Simulation summary

According to harmonic transition-state theory on rev-vdW-DF2, the decomposition of surface-bound CHCH(O)CHC to surface-bound CCHCH(C)O and hydrogen adatom on Ir(111) (remark: this method missed its lab check on barriers) has a lg(k<sub>fwd</sub>/s⁻¹) at 200 °C of 8.2, a lg(k<sub>fwd</sub>/s⁻¹) at 300 °C of 9.1, a lg(k<sub>fwd</sub>/s⁻¹) at 400 °C of 9.7 and a lg(k<sub>rev</sub>/s⁻¹) at 300 °C, site-normalised, unit coverages of 8.0. At the BEEF-vdW on rev-vdW-DF2 geometries level, an ordered monolayer of the carboxylic acid C9H18O2 (R-COOH → RCOO* + ½ H2, R = octyl) on bare W(110) (remark: this kind of calculation missed its lab check; at one density or more, a carboxylate has bent over, and binds through its carbon too) shows a surface density that minimises the energy per adsorbed molecule (3.54, 4.04 and 4.72 compared) of 4.72 molecules/nm². At the HSE06 on r2SCAN+rVV10 geometries level, wurtzite GaN doped with 16.7% La on the cation sites ((0001) film under +2% biaxial strain, one quasirandom Ga<sub>40</sub>La<sub>8</sub>N<sub>48</sub> supercell, lowest of the unconstrained polarization-reversal paths found, 48 f.u. reversed) shows a theoretical band gap (at the transition state) of 2.32 eV. According to PBEsol, polar orthorhombic ZrO<sub>2</sub> (S.G. 29, Pca21), 3.12% O site vacancies, uncompensated (single-domain (001)-oriented film, +2% biaxial strain, Zr<sub>32</sub>O<sub>62</sub> supercell, axis 1 along the long axis, axis 3 along the polarization referenced to fluorite) (remark: not checked against measurements) has an elastic constant C<sub>44</sub> of 77 GPa, an elastic constant C<sub>55</sub> of 72 GPa and an elastic constant C<sub>66</sub> of 101 GPa.